1T-ferrous iodide by PBE+U => μ_spin(Fe) 3.60 μB [measured: ordered moment = 3.7 μB (CdI2 type, for Fe)]
orthoferrite YFO by PBEsol => μ_spin(Fe) 3.44 μB